DFT results

orthorhombic magnesium germanium nitride (space group Pna21), neutral Ge self-interstitial (Ge_i), 32-atom cell, from the pure elements / rVV10 (remark: doubtful: it includes the strain energy of another functional's geometry) / energy of formation: 7.6 eV
zinc-blende ZnS (space group F-43m), neutral interstitial Cu (Cu_i), 32-atom cell / GGA-PBE / greatest distance moved by any host atom: 0.091 Å
monoclinic Fe6Mn (space group C2/m) / GGA-PBE (remark: doubtful) / magnetic moment: 1.0 μB per atom
monoclinic gallium telluride, neutral Te vacancy (VTe) (site 3 of 3), 36-atom cell, Ga-rich / PBE+D3(BJ) / energy of formation: 1.8 eV
rhombohedral Y2TeO6 (space group R-3) / GGA-PBEsol / calculated Eg^dir: 3.122 eV
Cu2Ni, (010)-oriented slab, about 11 Å thick, with Ag for the outermost Cu / GGA-PBEsol (remark: doubtful) / magnetic moment: 0.0 μB per atom
γ-copper(I) bromide (110) surface (space group F-43m), 15.8 Å film / GGA-PBEsol (remark: doubtful: the cells may differ in a second way, such as a distortion that only some of them made, so their differences needn't come from the stated change) / electron affinity (EA): 4.2 eV
monoclinic SnZrS4 (space group P2/m), nanosheet, 3 layers / PBE+D3(BJ) / cleaving energy: 0.4 J/m2
tetragonal tin(IV) fluoride (space group I4/mmm), nanosheet, 2 layers / PBE+D3(BJ) / cleaving energy: 0.3 J/m2
orthorhombic PtSi (space group Pnma), (100) surface, 5.6 Å film / r2SCAN meta-GGA / ⟨dNN⟩: 2.365 Å / vertical distance between the film's topmost and bottommost nuclei: 4.583 Å / minimum nearest-neighbour distance: 2.350 Å
monoclinic HgPSe3 (space group C2/c), nanosheet, 1 layer / r²SCAN+D3(BJ) / formation enthalpy: -0.1 eV atom⁻¹
trigonal Sc2TeSe (space group P3m1), S substitutional on Te (STe) (site 2 of 3), 1 in 9 / PBE+D3(BJ) / a: 3.842 Å / unit cell dimension c: 22.03 Å / avg. dopant–NN distance (6 neighbors): 2.617 Å / lattice volume change on a per-atom basis: -1.673 %
rhombohedral sodium tantalate (space group R-3) / r2SCAN meta-GGA / mean electronic dielectric constant ε∞: 3.506 / static refractive index n(0) averaged over directions: 1.872 / extraordinary minus ordinary refractive index: -0.317
tetragonal TiZrSrBaO6 (space group I-4) / GGA-PBEsol / electron effective mass m*: 0.66 m_0
Cs4LiFeBr8 (space group P4/mmm), neutral Br vacancy (next to 1 Li), 28-atom cell / PBE0 / calculated occupied-unoccupied gap: 1.057 eV / M_tot per cell: 7 μB / maximum atom-resolved spin moment: 3.413 μB
MoWN2 (space group P3m1), O substituting for N (site 2 of 4), 1 in 16 / r²SCAN+D3(BJ)-ATM / electronic density of states near the Fermi level (within about 0.4 eV): 0.391 states/eV per atom
orthorhombic HZO (space group Pmmn), Ta substitutional on Zr (TaZr), 1 in 8 / GGA-PBEsol / a: 3.573 Å / b-axis lattice constant: 3.574 Å / unit cell dimension c: 10.32 Å / avg. dopant–NN distance (4 neighbors): 2.007 Å / lattice volume change on a per-atom basis: -0.330 %
orthorhombic AuLa (010) surface (space group Cmcm), 17.0 Å film / r2SCAN meta-GGA / electronic density of states near the Fermi level (within about 0.2 eV): 0.860 states/eV per atom
rhombohedral GaBP2 (space group R3m), neutral P vacancy (VP) (next to 3 B and 1 Ga), under +1% of biaxial strain in the (0001) plane ({111} on the underlying cubic axes), 28-atom cell / GGA-PBE (remark: doubtful) / M_tot per cell: 0.998 μB
hexagonal K3Cl2Br (space group P-6m2), neutral Br self-interstitial (Br_i), 24-atom cell, from the pure elements / LAK (remark: doubtful: it includes the strain energy of another functional's geometry) / energy of formation: 0.8 eV
α-PbO2-type GeO2 (space group Pbcn) / RPBE (remark: doubtful: it includes the strain energy of another functional's geometry) / formation enthalpy: -1.3 eV atom⁻¹; vs experimental value: GeO2 (phase not stated): formation enthalpy = -580 kJ/mol (298 K)
tetragonal tellurium (space group P4/mmm) / WC / electronic density of states near the Fermi level (within about 0.4 eV): 0.567 states/eV per atom
GaAlO3 (space group P1), neutral Ga vacancy (6-fold site), 30-atom cell / r²SCAN+D4 / M_tot per cell: 3 μB / maximum atom-resolved spin moment: 0.535 μB
tetragonal GaAlCdTe4 (space group I-4) / GGA-PBEsol / compression modulus: 30 GPa